First-principles data

With PBEsol+SOC, we obtain for HgSn in Pm-3m a computed VBM–CBM gap of 0.0 eV. As measured, HgSn (phase not stated) has a band gap of 0 eV (a metal, no gap).